| Crystal | Space group | System | Method | Remark | Result |
|---|---|---|---|---|---|
| AgCu₈In₃ | P3m1, #156 | neutral vacant In site (Va_In) (next to 12 Cu and 4 In), 36-atom cell, from the pure elements | DFT (PBEsol) | - | E_form 1.21 eV |
| Sr2NiGe | R3m | - | MACE-MPA-0 (machine-learned potential) | - | Hill shear modulus 12.67 GPa; Young's modulus E in the Hill approximation 33.17 GPa; elastic stiffness c11 62.36 GPa; elastic stiffness c12 19.18 GPa; elastic stiffness c13 15.31 GPa; elastic stiffness c33 42.02 GPa |
| Nb₄ZnSnC₂ (112̄0) | P6̄m2, #187 | 7.9 Å film | r2SCAN meta-GGA | - | calculated bandgap 0.00 eV |
| LaAgSeTe | R3̄m, #166 | substitutional N impurity at the Se site (N_Se), 1 in 8 | r2SCAN meta-GGA | - | cell length a 4.692 Å; lattice constant c 36.87 Å; ⟨dNN⟩ (dopant site, 4-fold coordination) 2.581 Å; volumetric strain based on volume per atom -1.558 % |
| ordered W₀.₅Mo₀.₅STe | P3̄m1, #164 | - | r2SCAN+rVV10 | - | cell length a 3.335 Å; lattice constant c 26.86 Å |
| RhZn2Ga | P63/mmc | (0001) surface, 7.9 Å film | r2SCAN meta-GGA | doubtful | density of states N(E) averaged over approximately EF ± 0.2 eV 0.425 states/eV per atom |
| stannite Cu2HgGeS4 | I-42m | Re substituting for Ge, 1 in 4 | DFT (PBEsol) | doubtful: the moment doesn't fit the electron count, so bands are partly filled on this k-mesh | total spin magnetic moment of the cell 1.222 μ_B; maximum site-projected spin moment 0.526 μ_B |
| VO₂(R) | - | (101) face, 9.5 Å film | HSE03 | doubtful | E_vac − E_CBM 5.15 eV |
| ordered In₀.₅Ga₀.₅N | Cc, #9 | neutral In-on-Ga antisite defect (In_Ga) (site 1 of 2), 32-atom cell, from the pure elements | DFT (PBEsol) | - | E_form 1.17 eV |
| BeAg2SnS4 | I-4 | (100) surface, 11.3 Å film | HSE06 hybrid DFT | - | γ_surf 0.70 J/m² |
| SrPdSb | P6₃/mmc, #194 | substitutional Au impurity at the Pd site (Au_Pd), 1 in 12 | DFT (PBEsol) | - | substitution energy E_sub 0.02 eV |
| Mg₂ScZrAu₂Ag₂ | P4̄m2, #115 | substitutional Na impurity at the Zr site (Na_Zr), 1 in 4 | AM05 | - | density of states N(E) averaged over approximately EF ± 0.4 eV 0.547 states/eV per atom |
| Ga₄Al₃P₄As₃ | Imm2, #44 | neutral vacant Ga site (Va_Ga) (site 3 of 4), 28-atom cell, from the pure elements | r2SCAN meta-GGA | - | E_form 4.25 eV |
| Sc3Pd12Sb | P4/mmm | neutral Sc-on-Pd antisite (site 4 of 5), 32-atom cell, from the pure elements | PET-OMAD-S (machine-learned potential) | - | E_form -0.14 eV |
| KHgTlTe (110) | F4̄3m, #216 | 5.7 Å film | vdW-DF-cx | doubtful: the cells may differ in a second way, such as a distortion that only some of them made, so their differences needn't come from the stated change | E_vac − E_VBM 3.19 eV |
| Mg₂MnI₆ | P3̄1m, #162 | ultrathin sheet, 1 layer | rVV10 | - | maximum site-projected spin moment 4.517 μ_B |
| Rb₂LiCoCl₆ | P3̄m1, #164 | neutral interstitial H (Hᵢ), 30-atom cell | DFT (PBEsol) | - | total spin magnetic moment of the cell 1 μ_B; maximum site-projected spin moment 0.934 μ_B |
| Mg₄CuIn (001) | C2/c, #15 | 9.9 Å film | HSE06 hybrid DFT | - | workfunction 3.57 eV |
| La2Pd4AgSi3 | P-4m2 | Au substituting for Pd (site 2 of 3), 1 in 16 | HSE06 hybrid DFT | - | substitution energy E_sub 0.82 eV |
| ordered Si₀.₅Ge₀.₃₇₅Sn₀.₁₂₅ | Amm2, #38 | - | r2SCAN meta-GGA | - | calculated gap between the highest occupied and lowest unoccupied levels 0.120 eV |
| VPtGa (110) | I4mm, #107 | 7.8 Å film | r2SCAN meta-GGA | - | density of states N(E) averaged over approximately EF ± 0.2 eV 0.797 states/eV per atom |
| Mg₇Sc | Fm3̄m, #225 | substitutional Hf impurity at the Sc site (Hf_Sc), 1 in 8 | optPBE-vdW | - | density of states N(E) averaged over approximately EF ± 0.4 eV 0.743 states/eV per atom |
| ZrAg2In | Fm-3m | - | r2SCAN meta-GGA | - | enthalpy of formation -0.16 eV/atom |
| YScO₂ | R3̄m, #166 | neutral vacant Sc site (Va_Sc), 28-atom cell | r2SCAN+rVV10 | doubtful: the moment doesn't fit the electron count, so bands are partly filled on this k-mesh | calculated gap between the highest occupied and lowest unoccupied levels 0.000 eV |